Crystal & Case & Theory & Remark & E(+2/+1) − E$_{V}$, with E$_{V}$ of amorphous InGaZnO$_{4}$ [eV] \\
\hline
an O vacancy with added N near the interface of amorphous SiO2 on amorphous InGaZnO4 (model 2) & 0.5 Å into the amorphous SiO2 from interface 2 & TASK & one site in one model; a metastable level in HSE06; includes a wider rearrangement of the stack; the same calculation in HSE06 missed its lab check & 1.18 \\